When a Fe4Hf5Nb(101) slab [P4/mmm] (12.2 Å thick film) is calculated with hybrid DFT (HSE06) (remark: doubtful), the density of states within about 0.2 eV of the Fermi level is 0.372 states/eV per atom.